Computed values

compound & system & method & remark & result \\
\hline
Al2O3(0001) (α phase, clean surface) & ordered monolayer of the carboxylic acid C7H6O2 (R-COOH → RCOO* + H*, R = phenyl, H* on a surface anion) & BEEF-vdW on rev-vdW-DF2 geometries & this kind of calculation missed its lab check & packing density with the lowest energy per molecule (out of 2.56, 3.41 and 5.11) 3.41 molecules/nm² \\
bare m-HfO2(-111) surface & ordered monolayer of the carboxylic acid C13H10O2 (R-COOH → RCOO* + H*, R = biphenyl-4-yl, H* on a surface anion) & rev-vdW-DF2 & this kind of calculation missed its lab check & packing density with the lowest energy per molecule (out of 2.29 and 4.58) 2.29 molecules/nm² \\
bare Ru(0001) surface & ordered monolayer of the thiol C11H25NS (R-SH → RS* + ½ H2, R = 11-aminoundecyl) & rev-vdW-DF2 & this kind of calculation missed its lab check & packing density with the lowest energy per molecule (out of 3.97, 4.54 and 5.29) 3.97 molecules/nm² \\
bare Cu(100) & ordered monolayer of the alkyne C6H10 (R-C≡CH → RCC* + ½ H2, R = butyl) & rev-vdW-DF2 & this kind of calculation missed its lab check & packing density with the lowest energy per molecule (out of 3.94, 4.51 and 5.26) 3.94 molecules/nm² \\
uncoated Cu2O(111) substrate & ordered monolayer of the thiol C8H18S (R-SH → RS* + H*, R = octyl, H* on a surface anion) & BEEF-vdW on rev-vdW-DF2 geometries & this kind of calculation missed its lab check; a non-stoichiometric surface may be more stable; at one density or more, the molecules pull a cation off the surface, and may etch it; at one density or more, includes a rearrangement of the surface & packing density with the lowest energy per molecule (out of 3.23 and 4.84) 3.23 molecules/nm² \\
bare Mo(110) surface & ordered monolayer of the alkyne C12H5F17 (R-C≡CH → RCC* + ½ H2, R = 1H,1H,2H,2H-perfluorodecyl) & rev-vdW-DF2 & this kind of calculation missed its lab check & packing density with the lowest energy per molecule (out of 2.38, 2.86 and 3.58) 3.58 molecules/nm² \\
clean anatase TiO2(101) surface & ordered monolayer of the phosphonic acid C12H11O3P (R-PO(OH)2 → RPO3H* + H*, R = biphenyl-4-yl, H* on a surface anion) & rev-vdW-DF2 & this kind of calculation missed its lab check; at one density or more, not every molecule is bonded to the surface; at one density or more, protons moved, so the layer isn't quite the equation's product & packing density with the lowest energy per molecule (out of 2.58, 3.45 and 5.17) 3.45 molecules/nm² \\
bare W(110) & ordered monolayer of the thiol C4H10S (R-SH → RS* + ½ H2, R = butyl) & BEEF-vdW on rev-vdW-DF2 geometries & this kind of calculation missed its lab check & packing density with the lowest energy per molecule (out of 3.54, 4.04 and 4.72) 4.04 molecules/nm² \\
bare Au(111) surface & ordered monolayer of the carboxylic acid C9H18O2 (R-COOH → RCOO* + ½ H2, R = octyl) & optB88-vdW on rev-vdW-DF2 geometries & this kind of calculation missed its lab check; without the herringbone reconstruction & packing density with the lowest energy per molecule (out of 3.92, 4.58 and 5.49) 5.49 molecules/nm² \\
bare m-WO3(001) surface & ordered monolayer of the thiol C6H6S (R-SH → RS* + H*, R = phenyl, H* on a surface anion) & BEEF-vdW on rev-vdW-DF2 geometries & this kind of calculation missed its lab check; at one density or more, protons moved, so the layer isn't quite the equation's product & packing density with the lowest energy per molecule (out of 1.84 and 3.69) 1.84 molecules/nm² \\
bare Ag(111) surface & ordered monolayer of the thiol C12H26S (R-SH → RS* + ½ H2, R = dodecyl) & optB88-vdW on rev-vdW-DF2 geometries & this kind of calculation missed its lab check; without the metal adatoms that real thiolates bind & packing density with the lowest energy per molecule (out of 3.97, 4.63 and 5.56) 4.63 molecules/nm² \\